Simulation summary

DFT (r2SCAN) predicts that Lu$_{2}$OSeF$_{2}$ (R$\bar{3}$m) ((11$\bar{2}$0) in-plane biaxial strain of -2%) has a lattice parameter c of 40.92 Å, a calculated density of 9.281 g/cm3, a mean nearest-neighbor separation of 2.300 Å, a d$_{min}$(F–first shell) of 2.195 Å, a maximum first-shell bond length around fluorine of 2.499 Å and an ε$_{zz}$ (z normal to the (11$\bar{2}$0) plane) of 1.672 %.
r2SCAN+D3(BJ) gives Li2TeSeO6F2 (Cm) an electron band mass of 0.87 m₀.
DFT-PBEsol predicts that Co2PtNiAl2 (P4mm) has a polycrystalline transverse sound velocity of 3.078 km s⁻¹ and an elastic-constant Debye temperature T$_{D}$ of 449.0 K.
DFT (r2SCAN) predicts that AgSnGaF$_{6}$ (P312) ((11$\bar{2}$0) in-plane biaxial strain of -3%) has a mean atomic volume of 15 Å3/atom.